DFT results

Formula  System  Theory  Remark  300 K lattice thermal conductivity k$_{⊥c}$ [W m⁻¹ K⁻¹]  Lattice thermal conductivity along the c axis at 300 K [W m⁻¹ K⁻¹]
4H-SiC  substitutional Li on the C site (Li$_{\mathrm{C}}$), 4H polytype, Li displaced from the quasi-cubic C site into a vacancy-interstitial-like configuration, q = -1, defect density 1e20 cm^-3, without phonon-carrier scattering  PBEsol (partly with r2SCAN force constants) + T-matrix and Boltzmann transport  the same calculation in r2SCAN missed its lab check on dopants that give free carriers; the defect's scattering is probably a little low; from a small supercell, whose images affect the defect strongly  187  170